DFT results

(0001) trigonal Zr30In5BBi18 surface (space group P-31m); r2SCAN meta-GGA; γ_surf: 1.1 J/m2